Simulation summary

Formula, Symmetry, Case, Method, Result
Ba2TiSnO6, P4/mmm, +1.5% [110] uniaxial strain, HSE06, calculated Eg 3.2 eV
InSc3O6, R3, -, PBEsol, average volume per atom 12 Å³/atom
Hg2SSe, Cc, -, PBEsol, formation energy -0.2 eV atom⁻¹
Hf2Sn2TeS3Se4, -, nanosheet, PBE, ionization potential 5.9 eV